Simulation summary

| crystal | case | theory | HOMO energy relative to the vacuum level on the atom's side [eV] | lowest unoccupied eigenvalue aligned to the electrostatic vacuum potential on the atom's side [eV] |
|---|---|---|---|---|
| Zn adatom on free-standing 1H-MoSe2 monolayer with a MoSe_3 vacancy cut from the upper face, one Mo removed with three of its Se neighbours | relaxed adsorption geometry, approach from above, periodic sheet of 77 atoms | HSE06+rVV10 on r²SCAN+rVV10 geometries | -5.75 | -4.68 |